Calculated properties

BaPbHf₂O₆ [Pmm2], uniaxial [001] strain of +2.4% by GGA-PBEsol => electron effective mass 1.01 mₑ